Calculated properties

Q: What does RPBE at r²SCAN's lattice give for a missing Si atom next to C substituting for Si in β-Si3N4 (charge state -4, C1 symmetry) (remark: the structure may be metastable in r2SCAN; further local modes may be missing)?
A: The defect bond length d_C-N (shortest) is 1.254 Å.